Simulation summary

formula & case & method & remark & result \\
\hline
V_O in a-In-Zn-O (In:Zn = 1:1) & 162-atom sample no. 3 & DD-PBE0 & a learned potential made the glass; not checked against measurements & effective long-range hopping barrier with the deepest site as energy zero, charge +2 1.04 eV \\
V_O in a-In-Ga-O (In:Ga = 1:1) & 180-atom sample no. 8 & hybrid DFT (HSE06) & a learned potential made the glass; not checked against measurements & effective long-range hopping barrier with the deepest site as energy zero, charge +2 1.72 eV \\
hydrogen interstitial defect in a-In-Ga-O, In/Ga = 1/5 & 180-atom sample no. 7 & HSE06 (relaxed in HSE06) & a learned potential made the glass; the activation energy is too high, to judge by measurements & effective long-range hopping barrier with the deepest site as energy zero, charge +1 1.39 eV \\
V_O in a-In-Zn-O (In:Zn = 1:5) & 150-atom sample no. 2 & DD-PBE0 & a learned potential made the glass; not checked against measurements; a lower path may be missing & effective long-range hopping barrier with the deepest site as energy zero, charge +2 1.80 eV \\